Simulation summary

AlN(10-10), with one NH2 on each top Al and one H on each top N, band of the Al-N stretch of NH2 bonded to Al and Hf (mixed with the motion of the slab's own bonds; one mode per cell) at the reacting site after the step N-H* + Hf(NMe2)4 → N-Hf(NMe2)3* + HNMe2, 0.9 nm² cell
functional: r2SCAN+rVV10
remark: noisy force constants; the product may have lower forms
Cartesian force constant between the bond's two atoms (along the bond): 11.9 eV/Å²
share of the named motion in the band: 59 %

OH-terminated amorphous SiO2 (4.1 OH nm⁻²), band of the symmetric C-H stretch of CH3 bonded to Si (2 modes per cell) at the reacting site after the step O-H* + SiMe3(NMe2) → O-SiMe2(NMe2)* + CH4, cell area 1.5 nm²
functional: r2SCAN+rVV10
remark: one small patch, and a learned potential made the glass; noisy force constants; the product may have lower forms
Cartesian force constant between the bond's two atoms (along the bond): 30.2 eV/Å²